First-principles data

Compound & Space group & System & Method & Remark & Highest-frequency Γ mode without LO–TO splitting [cm-1] \\
\hline
Mn-In-Al compound MnInAl₂ & I4/mmm & - & PET-OMat-S (machine-learned potential) & without LO-TO splitting & 305 \\
Rb₂LiYCl₆ (rubidium lithium yttrium chloride) & Fm3̄m & - & PBEsol & without LO-TO splitting & 295 \\
La₂Ag₂O₅ (lanthanum silver oxide) & C2/m & (100)-plane biaxial strain: -3% & r²SCAN & without LO-TO splitting & 608 \\
Rh-Cu compound Rh₅Cu & P4/mmm & - & HISS & without LO-TO splitting & 260 \\
MgRh₂NiC (magnesium rhodium nickel carbide) & P4/mmm & (110) plane strained biaxially by -2.4%, remaining dimensions unchanged & HSE06 & without LO-TO splitting & 588 \\
ordered Cd₀.₂₅Hg₀.₂₅Zn₀.₅Se & P3m1 & at 2 GPa & HSE06 & without LO-TO splitting & 235 \\
half-Heusler ZrRuTe & - & +0.8% [111] uniaxial strain & r²SCAN & without LO-TO splitting & 211 \\
Sn7Ge & I-42m & - & GFN1-xTB (tight binding) & doubtful; without LO-TO splitting & 262 \\
Pt-Pd-Cu-Sn compound PtPdCuSn & I4̄m2 & - & HSE06 & without LO-TO splitting & 185 \\
GaAuBi2 & R3m & at 1.5 GPa & PBEsol & without LO-TO splitting & 177 \\
ordered BeSe₀.₄Te₀.₆ & I4̄m2 & at 6 GPa & r²SCAN & without LO-TO splitting & 607 \\
TiNiSi₂ (titanium nickel silicide) & P4/nmm & - & PET-OMAD-S (machine-learned potential) & without LO-TO splitting & 389 \\
Ti6In2O & Fm-3m & - & PBEsol & without LO-TO splitting & 436 \\
AlB₄P₃As₂ & R3m & at 3 GPa & SG4 & without LO-TO splitting & 780 \\
Ag₂CdSe₄ (silver cadmium selenide) & I4₁/a & at 2 GPa & PBEsol & doubtful: the cell's symmetry or starting geometry may have kept it from a lower structure; without LO-TO splitting & 249 \\
RbVBr₆ (rubidium vanadium bromide) & C2/m & - & PBEsol & without LO-TO splitting & 226 \\
Bi2Te2O7 & C2/m & - & PBEsol & without LO-TO splitting & 673 \\
Cs2NaInF6 & Fm-3m & - & r²SCAN & without LO-TO splitting & 479 \\
Sr-Ru-Ga compound Sr₂RuGa & R3m & (0001) plane strained biaxially by +1.5%, remaining dimensions unchanged & PBEsol & without LO-TO splitting & 229 \\
Mg-Sc compound Mg₅Sc₃ & I4/mmm & - & PET-OMAD-S (machine-learned potential) & without LO-TO splitting & 258 \\
Ti₂AlSi (titanium aluminum silicide) & P4/mmm & - & r²SCAN & without LO-TO splitting & 361 \\
strontium nitride & R3̄c & - & r²SCAN & without LO-TO splitting & 391 \\
Ti-Pt-In compound TiPt₂In & P4/mmm & - & HSE06 & without LO-TO splitting & 273 \\
YZnSbO & R3̄m & - & MACE-MPA-0 (machine-learned potential) & without LO-TO splitting & 348 \\